{"compound": "Ge6STe5", "space_group": "P1", "system": "arsenic dopant on a tellurium site (site 4 of 5), substituted fraction x = 1/10", "method": "r²SCAN", "substitution energy [eV]": 0.53}
{"compound": "YLaO3", "space_group": "P-6m2", "system": "barium dopant on a lanthanum site, substituted fraction x = 1/6", "method": "r²SCAN", "substitution energy [eV]": 4.40}
{"compound": "chalcopyrite ZnSiAs2", "system": "bismuth dopant on an arsenic site, substituted fraction x = 1/16", "method": "LDA", "remark": "doubtful: it includes the strain energy of another functional's geometry", "substitution energy [eV]": 1.36}
{"compound": "ordered Sr0.75Ca0.25Al2", "space_group": "R3m", "system": "potassium dopant on a strontium site (next to 12 Al, 3 Ca and 1 Sr), substituted fraction x = 1/12", "method": "r²SCAN", "remark": "doubtful", "substitution energy [eV]": 1.37}